Calculated properties

| Crystal | Case | Theory | Remark | Result |
|---|---|---|---|---|
| interface between Pb(111) and MgTiO$_3$(10$\bar{1}$4) | - | r²SCAN+rVV10 | this method failed a lab check: a work of adhesion's change between two substrates | interfacial work of separation 0.43 J m-2; adhesion work (no more than twice the surface energy of the metal) 0.43 J m-2; Young contact angle θ$_Y$ 94 degrees |
| Si(111)/NiSi$_2$(111) heterointerface of type B with Ge atoms occupying Si sites | 1.95×10¹⁴ per cm² | HSE06 | an idealized interface; the same calculation in r2SCAN failed its lab check | electron barrier height 0.85 eV; p-type SBH 0.30 eV |
| C54-TiSi$_2$(311) contact on Si(111) with Se_Si at the interface | 1.3×10¹⁴ per cm² | r²SCAN | an idealized interface; this method failed its lab check | electron Schottky barrier height shift, doped minus undoped -0.02 eV |
| NaNbO$_3$/NaSbO$_3$, (001) orientation, at the in-plane lattice constant of NaNbO$_3$ | - | a dielectric-dependent hybrid + SOC | this method failed a lab check: barrier for electrons | barrier height for electrons going from NaNbO$_3$ to NaSbO$_3$ -0.667 eV |